First-principles data

β-Si3N4(0001) with 6.0 NH2 and 6.0 NH per nm², Cl atom (bonded to Hf) of intact adsorbed HfCl4, coverage 0.67 per nm² / HSE06 ΔSCF on r2SCAN+rVV10 geometries (remark: its lab check passed, but had no case like this) / core-level Cl 2p3/2 binding energy (from the vacuum level of the adsorbate-free surface, calibrated to one measured line) 202.95 eV
O(2×2)/Ru(0001) surface with hcp-site O at 1/4 ML coverage, Cl atom (bonded to 3 Ru of the surface) of reacted SiMe3Cl (split into C3H9Si (on O) and Cl (on Ru)), coverage 0.99 per nm² / RPBE ΔSCF on r2SCAN+rVV10 geometries (remark: its lab check passed, but had no case like this; other products may be lower) / core-level Cl 2p3/2 binding energy (from the Fermi level, calibrated to one measured line) 198.62 eV
clean MgO(100) slab, Cl atom (bonded to Mo) of intact adsorbed MoO2Cl2, coverage 0.71 per nm² / PBEsol ΔSCF on r2SCAN+rVV10 geometries (remark: its lab check passed, but had no case like this; a bond of the surface opens; less sure, as electrons probably drifted into a level that the hole pulls down) / core-level Cl 2p3/2 binding energy (from the vacuum level of the adsorbate-free surface, calibrated to one measured line) 203.21 eV
clean NiAl(110) slab, Cl atom (bonded to W) of intact adsorbed WCl5, coverage 1.08 per nm² / r2SCAN ΔSCF on r2SCAN+rVV10 geometries (remark: its lab check passed, but had no case like this; a charge-transfer final state, so the main line may lie higher; may include a change of magnetic state) / core-level Cl 2p3/2 binding energy (from the Fermi level, calibrated to one measured line) 197.21 eV